gas-phase reaction Ru(cyclo[CHCHCHCHN])(EtCp) + SiF(OSiH3)3 → Ru(cyclo[CHCHCHCHN])F + Si(OSiH3)3(cyclo[C(CH2CH3)CHCHCHCH]), second reactant: a molecular model of a fluoride; surface modeled: silica / ωB97M-V//ωB97X-D3(BJ) / Eckart tunneling factor at the highest transition state (100 °C) 1 / Eckart tunneling factor at the highest transition state (200 °C) 1 / Eckart tunneling factor at the highest transition state (300 °C) 1 / Eckart tunneling factor at the highest transition state (400 °C) 1